Computed values

## cubic Mo (molybdenum) (space group Im-3m, no. 229), (100) cleavage through a layer of substitutional Zr on Mo sites, 2.52 Zr per nm² or 1 per 4 primitive cells of the plane, neutral cell, cut between atomic planes 1.58 Å apart
PBEsol on rescaled r2SCAN geometries results
remark: not checked against measurements; may be of another magnetic state
change in the rigid work of separation per Zr atom (from the pure crystal's): -1.13 eV
peak traction (in rigid separation, estimated at r2SCAN's peak opening): 39.3 GPa
relative change in the peak traction (from the pure crystal's, estimated at r2SCAN's peak opening): -6.9 %